Simulation summary

Calculations on Fe2CoNi [P2/m] (under uniaxial strain of +1% in the [010] direction) with PBEsol yield a longest distance from Ni to its first shell of neighbours of 2.431 Å and a mean transverse strain of -0.411 %.
Calculations on Fe5CoNi4 [P2/m] (-0.5% (001) biaxial strain) with PBEsol yield a longest distance from Ni to its first shell of neighbours of 2.488 Å and a strain normal to the (001) plane of 0.270 %.
Calculations on monoclinic Ni4B3 (-2% (001) biaxial strain) with LDA yield a longest distance from Ni to its first shell of neighbours of 2.220 Å and a strain normal to the (001) plane of 1.960 %.
Calculations on Ni2GeSi [Pmc21] (-3% (001) biaxial strain) with LDA yield a longest distance from Ni to its first shell of neighbours of 2.768 Å and a strain normal to the (001) plane of 3.823 %.
With PBE, we obtain for PtNi3Si4 [Pm] (-0.5% (100) biaxial strain) a longest distance from Ni to its first shell of neighbours of 2.779 Å and a strain normal to the (100) plane of 0.408 %.
With PBEsol, we obtain for PdNi2 [C2/c] (-0.8% (010) biaxial strain) a longest distance from Ni to its first shell of neighbours of 2.661 Å and a strain normal to the (010) plane of 0.691 %.
Calculations on PtNiSi2 [Pmc21] (-1.2% uniaxial strain along [010]) with PBEsol yield a longest distance from Ni to its first shell of neighbours of 2.759 Å and a mean transverse strain of 0.403 %.
Calculations on YNiC2 [Amm2] (-3% (001) biaxial strain) with r2SCAN yield a longest distance from Ni to its first shell of neighbours of 1.984 Å and a strain normal to the (001) plane of 2.208 %.
Calculations on MnFePtNi9 [Amm2] (under uniaxial strain of +3% in the [100] direction) with PBEsol yield a longest distance from Ni to its first shell of neighbours of 2.561 Å.
Calculations on Be2NiZnAl2 [Pm] (at 4 GPa) with PBE yield a longest distance from Ni to its first shell of neighbours of 2.626 Å and a change in volume of -4.011 %.
With PBEsol, we obtain for RuPdNi2Ge4 [Pm] (-2.25% (001) biaxial strain) a longest distance from Ni to its first shell of neighbours of 2.635 Å and a strain normal to the (001) plane of 2.579 %.
With PBEsol, we obtain for PtNi2 [P2/m] (+1% (001) biaxial strain) a longest distance from Ni to its first shell of neighbours of 2.748 Å and a strain normal to the (001) plane of -0.704 %.
Calculations on CoNiB2 [P21/m] (under uniaxial strain of -2.4% in the [001] direction) with PBEsol yield a longest distance from Ni to its first shell of neighbours of 2.167 Å and a mean transverse strain of 0.737 %.
With PBEsol, we obtain for CoPtNi [Imm2] (+0.75% uniaxial strain along [100]) a longest distance from Ni to its first shell of neighbours of 2.660 Å and a mean transverse strain of -0.212 %.
With PBE, we obtain for Pt3NiGe2Si2 [Pm] (-2.4% (001) biaxial strain) a longest distance from Ni to its first shell of neighbours of 2.981 Å and a strain normal to the (001) plane of 2.708 %.
Calculations on Ni3Ag3Al2 [Pmm2] (+1% (001) biaxial strain) with PBE yield a longest distance from Ni to its first shell of neighbours of 2.991 Å and a strain normal to the (001) plane of -1.173 %.
With PBE, we obtain for NiPt3Pd2Au2 [Fmm2] (+2.25% (010) biaxial strain) a longest distance from Ni to its first shell of neighbours of 2.957 Å and a strain normal to the (010) plane of -2.139 %.
Calculations on CoNiGeSi [P21/m] (+2% biaxial strain in the (010) plane) with PBEsol yield a longest distance from Ni to its first shell of neighbours of 2.810 Å and a strain normal to the (010) plane of -3.320 %.
With PBEsol, we obtain for Ni8Ge3Si [Imm2] (at 6 GPa) a longest distance from Ni to its first shell of neighbours of 2.624 Å and a change in volume of -2.708 %.
With PBE, we obtain for TiNiSi4 [Amm2] (at 2 GPa) a longest distance from Ni to its first shell of neighbours of 2.742 Å and a change in volume of -1.708 %.
With PBE, we obtain for CoNiGe2 [Pmc21] (-1% biaxial strain in the (100) plane) a longest distance from Ni to its first shell of neighbours of 2.892 Å and a strain normal to the (100) plane of 1.417 %.
Calculations on Ni3Zn3Sn2 [Pmm2] (under uniaxial strain of -2% in the [001] direction) with PBE yield a longest distance from Ni to its first shell of neighbours of 3.128 Å and a mean transverse strain of 0.807 %.
With PBE, we obtain for FePt3Ni2 [Pmmm] a longest distance from Ni to its first shell of neighbours of 2.717 Å.
Calculations on YZr2Ni3Al3 [Imm2] with PBE yield a longest distance from Ni to its first shell of neighbours of 2.779 Å.